We ran r2SCAN+rVV10 with HSE06 band edges on the SrMg2As2(0001) (P-3m1)/AlInP2(100) (P-4m2) [zincblende (110)] heterojunction, fit 2 and found that its valence offset (film less substrate) is 0.228 eV and its conduction offset (film less substrate) is -0.101 eV.